{"formula": "decomposition of surface-bound N2O to surface-bound NO and N on Ir(111) with 9.7 coadsorbed O atoms per nm²", "case": "1.03 nm² cell", "xc": "r²SCAN+rVV10//rev-vdW-DF2", "remark": "the same calculation in rev-vdW-DF2 missed its lab check on clean surfaces' barriers; the layer rearranges into a higher form than its reference, and a lower one may exist; the search may have missed a lower arrangement of the layer; it binds differently on the clean surface", "ΔE_TS relative to the clean surface (gas-phase reference for both) [eV]": 1.46}
{"formula": "(CH3)2NNH2* → N(CH3)2* + NH2* over Rh(111) precovered with acetylacetonate at 1.9 nm⁻²", "case": "1.57 nm² cell, acac: acetylacetonate", "xc": "rev-vdW-DF2", "remark": "this method missed its lab check on clean surfaces' barriers; the clean surface's cell may differ in width", "ΔE_TS relative to the clean surface (gas-phase reference for both) [eV]": 0.15}